According to the study of adsorption in HSE06 (starting from r2SCAN's structures), a (0 1 0) slab of TiWB in Cmcm, #63 (remark: on one of two sides that nearly tie) has a CO adsorption energy (HSE06) of -3.861 eV.